underdense amorphous InGaZnO4 of density 4.75 g/cm³, Zn atom (bonded to 4 O; 3.95 Å from the defect) at an O vacancy (charge +2; the missing O was bonded to 2 In and 1 Zn; nearest metals Zn at 2.4 Å, Zn at 2.8 Å, In at 2.9 Å, Ga at 3.9 Å and Zn at 4.0 Å)
functional: r2SCAN meta-GGA
remark: such values missed their lab check; a learned potential made the glass; includes a lasting rearrangement of the glass; the sign means little, as η is near 1
zinc-67 quadrupolar coupling C_Q: 12.7 MHz
asymmetry parameter η of the electric field gradient tensor: 0.92

amorphous In-Zn oxide (In:Zn = 1:3), Zn atom (bonded to 4 O at 1.91 to 2.06 Å) (the lower in coupling of 2 such), defect-free, quenched sample 4
functional: LAK on r²SCAN geometries
remark: such values missed their lab check; a learned potential made the glass
zinc-67 quadrupolar coupling C_Q: -16.7 MHz

amorphous indium zinc oxide with an atomic In:Zn ratio of 1:5, Zn atom (bonded to 4 O at 1.99 to 2.09 Å), defect-free, quenched sample 1
functional: HSE06 on r²SCAN geometries
remark: such values missed their lab check; a learned potential made the glass
zinc-67 quadrupolar coupling C_Q: 28.8 MHz